CuNi₃FeMn₄Li₃Ge₄ [P4̄3m] / r²SCAN / bulk modulus 108 GPa
ordered Hg₀.₂₅Cd₀.₇₅Se [I4̄2m] / r²SCAN+rVV10 / bulk modulus 54 GPa